{"formula": "Pb3S2Se", "sg": "P-3m1, No. 164", "xc": "PBE", "remark": "doubtful: the gap is so narrow that the bands may be inverted", "me* [m0]": 0.11}
{"formula": "Tl3VSe4", "sg": "I-43m, No. 217", "xc": "revPBE", "me* [m0]": 1.64}
{"formula": "CdZn4S5", "sg": "R3m, No. 160", "case": "uniaxial [0001] strain of +2%, laterally clamped", "xc": "LDA", "me* [m0]": 0.15}
{"formula": "Sb2Te3", "case": "sheet", "xc": "PBE", "me* [m0]": 0.11}